First-principles data

We ran SCC-DFTB+LJ (tight binding) on C18H12N4 in P-1 (at 0.5 GPa) (remark: doubtful) and found that its reciprocal of the direction-averaged inverse hole effective mass is 2.501 m_e.

When MgCuGaTe3 in Cm is calculated with WC (remark: doubtful), the reciprocal of the direction-averaged inverse hole effective mass is 0.181 m_e.

We ran mBJ on LaLuO3 in P3m1 (+1.6% biaxial strain in the (11-20) plane, other dimensions held) and found that its reciprocal of the direction-averaged inverse hole effective mass is 1.681 m_e.

We ran r2SCAN+D3(BJ) on C7H5BrO2 in P2_1 (remark: doubtful) and found that its reciprocal of the direction-averaged inverse hole effective mass is 2.496 m_e.